Crystal	Symmetry	Theory	Result
Mn1 O2 Ru3 Zn2 Zr6	R-3m	r²SCAN	K_0 169 GPa
Li3 Nb1 Te4	P-43m	r2SCAN+rVV10	K_0 9 GPa
ordered Rb0.5Li0.5FeO2	P-62c	r2SCAN+U	cell volume per atom 15.8 A^3/atom
melilite-type Y2Be2SiO7	-	diffusion Monte Carlo on cohesion (with LDA's fixed nodes, against r2SCAN)	ΔE_coh (DMC − DFT) 0.03 eV per atom
O4 Sr1 Zn3	P3_121	r²SCAN	E_f -1.95 eV per atom
Fe9(OH)27·5H2O	P1	r2SCAN+U+rVV10	net magnetization μ₀M with unconstrained spin directions 0.00 T; E_FM − E_min (minimum over collinear and non-collinear orders) 121 meV per magnetic atom
Ga1 N3 Sc2	Pnma	r²SCAN	mass density 4.09 g/cm3; formation energy ΔE_cp relative to the most competing phases 385 meV per atom; energy of cohesion 5.50 eV per atom
Bi1 Cu1 In1 Se4	R3m	r2SCAN+rVV10	mass density 6.72 g/cm3; formation energy ΔE_cp relative to the most competing phases 28 meV per atom; energy of cohesion 3.31 eV per atom; DOS(E_F) 0.13 per eV per atom
Rb3K4Mg8Ga8(NO)F48·H2O(100)	P1	r²SCAN	surface energy σ 0.63 J/m²
Ag1 Sb1 Se1 Te1	P3m1	r2SCAN+rVV10	K_0 55 GPa
GeS3	P21/c	r2SCAN+rVV10	cell volume per atom 26.2 A^3/atom
Bi2Cu2O5	Pbcm	r2SCAN+rVV10	mass density 8.50 g/cm3; formation energy ΔE_cp relative to the most competing phases 33 meV per atom; energy of cohesion 4.16 eV per atom
Co9 Hf6 Mn1 Si2	P-3m1	r²SCAN	cell volume per atom 13.6 A^3/atom
Hg1 Ni1 O2	R-3m	r2SCAN+U	cell volume per atom 12.9 A^3/atom
Hf2TiO5	P-1	r2SCAN+U	calculated band-gap energy 0.84 eV
LN-type ZnSnO3	-	r2SCAN+rVV10	magnetic moment 0.00 μB per atom